Computed values

Ba1 O6 Ti2 Tl1 (Cm) was studied in DFT-PBEsol, where its DOS within ~0.2 eV of E_F equals 0.431 states/eV per atom.
Within DFT (LDA), Y4Zn3Ga (R-3m) (+3.6% uniaxial strain along [1-100]) is found to have a DOS within ~0.2 eV of E_F of 0.969 states/eV per atom.
Within optB86b-vdW+SOC, Fe5 Mn1 Tl4 (P4/mmm) is found to have a DOS within ~0.2 eV of E_F of 1.048 states/eV per atom, a highest spin moment of any atom of 2.415 μB and a maximum absolute local orbital moment of 0.126 μB.
Within hybrid DFT (HSE06), Mo3 Ni2 Ru3 (P4mm) (on the lattice of W3Mo3Ni2) is found to have a DOS within ~0.2 eV of E_F of 0.456 states/eV per atom, a Hill-averaged shear modulus G_H of 110.5 GPa, a Hill-averaged Young's modulus of 278.9 GPa, a stiffness matrix element C11 of 305.4 GPa, a stiffness matrix element C12 of 143.4 GPa and a stiffness matrix element C13 of 138.5 GPa.
Within DFT (r2SCAN), Ag3 V1 (P63/mmc) is found to have a DOS within ~0.2 eV of E_F of 0.752 states/eV per atom and a highest spin moment of any atom of 2.785 μB.
Within rev-vdW-DF2, W2VS3Se3 (Cm) (-1.5% biaxial strain in the (100) plane) is found to have a DOS within ~0.2 eV of E_F of 0.416 states/eV per atom, a strain-induced change in total energy of 3.961 meV per atom and a mean in-plane stress (negative in compression) of -2.159 GPa.
Within DFT (LDA), Pb3Hg2S4Te (R3m) (at 4 GPa) is found to have a DOS within ~0.2 eV of E_F of 0.124 states/eV per atom.
rock-salt InAs (Fm-3m) (at 1 GPa) was studied in DFT (r2SCAN), where its DOS within ~0.2 eV of E_F equals 0.534 states/eV per atom, its ⟨v_F⟩ equals 8.042 10⁵ m/s, its Hill-averaged shear modulus G_H equals 34.11 GPa, its Hill-averaged Young's modulus equals 89.18 GPa, its stiffness matrix element C11 equals 158.5 GPa and its stiffness matrix element C12 equals 36.31 GPa. Experiment gives InAs (F-43m) at ambient pressure a shear modulus of 28 GPa and a Young's modulus of 74 GPa.
Within DFT (r2SCAN), permingeatite (Cu3SbSe4) (-0.75% biaxial strain in the (110) plane) is found to have a DOS within ~0.2 eV of E_F of 0.251 states/eV per atom, a strain-induced change in total energy of 0.885 meV per atom and a mean in-plane stress (negative in compression) of -0.760 GPa.
Within DFT-PBEsol, A15 Cr3Pt (Pm-3n) (at 5 GPa) is found to have a DOS within ~0.2 eV of E_F of 1.381 states/eV per atom.
Within DFT (LDA), In3 Te4 (R-3m) is found to have a DOS within ~0.2 eV of E_F of 0.212 states/eV per atom.
Within DFT (LDA), Nb1 Ta1 Zr1 (P3m1) is found to have a DOS within ~0.2 eV of E_F of 1.403 states/eV per atom and a ⟨v_F⟩ of 2.880 10⁵ m/s.
Au1 In5 Sc1 (P4/mmm) (-3% uniaxial strain along [001], other dimensions held) was studied in hybrid DFT (HSE06), where its DOS within ~0.2 eV of E_F equals 0.326 states/eV per atom.
Within r²SCAN+SOC, Ba2 Sr1 Te4 Y1 (P2/m) (on the lattice of SrCa2YTe4) is found to have a DOS within ~0.2 eV of E_F of 0.256 states/eV per atom.
Cu1 Mg1 Ru1 Ta1 (F-43m) was studied in HSE03, where its DOS within ~0.2 eV of E_F equals 0.503 states/eV per atom and its ⟨v_F⟩ equals 4.978 10⁵ m/s.
Br3 Cl3 Fr2 Pd2 (R-3m) was studied in DFT (r2SCAN) (remark: doubtful: a missing or small moment may come from starting with too little spin, or none), where its DOS within ~0.2 eV of E_F equals 0.249 states/eV per atom.